Mg3PCl3 in Pm-3m (start: HSE06) was studied in G0W0 from HSE06, where its least direct gap by G0W0 from HSE06 equals 4.59 eV and its excess of the least direct gap over the band gap by G0W0 from HSE06 equals 0.03 eV.
BeB$_4$ (beryllium tetraboride) in #36 was studied in DFT (PBE), where its bulk modulus equals 221 GPa.
HgMn$_3$O$_6$ in #10 was studied in r2SCAN+U, where its magnetic moment equals 0.93 μB/atom.
RbSc$_2$O$_3$F in #11 was studied in r2SCAN+rVV10, where its density equals 3.51 g/cm³, its energy above competing phases equals 145 meV/atom and its cohesive energy equals 6.15 eV/atom.